Computed values

Formula	Space group	Case	Theory	Theoretical band-gap energy [eV]	observed
TaLi6RbO6	R-3m	-	DFT-HSE06	6.14	-
KZnSb	P63/mmc	-	an optimally tuned hybrid with spin-orbit coupling	1.43	-
TcRb2I4Br2	I4/mmm	-	r2SCAN+rVV10	1.15	-
HgCu2GeSeS3	Cm	-	DFT-HSE06	0.94	-
OsBi8Sb3S16Br4	P-1	-	r2SCANh	0.86	-
perovskite gadolinium indate	-	-	DFT-HSE06	4.23	-
AlCd2CuTe4	Pmn21	-	HSE06+D3	2.05	-
CaSb2O6	P42/mnm	-	DFT-HSE06	2.74	CaSb2O6 (layered structure, P-31m): band gap 3.6 eV
Al8GaNi2Y3	Immm	ISPIN = 1	DFT-r2SCAN	0.00	-
Sb3PSe6	P21/m	-	HSE06+D3	0.18	-
Sb24BAs7S48	Cm	-	r2SCAN+D4	1.18	-
HgNa2O2	I4/mmm	-	DFT-HSE06	2.95	-